DFT results

r2SCAN gives WTm₆O₁₂ (#148) a hole effective mass m_h* in the (001) plane of 2.7 m0 and a c-axis hole effective mass of 8.2 m0.

r2SCAN gives Co₈YCa₃P₈ (#123) a net magnetization of 0.30 Bohr magnetons per atom.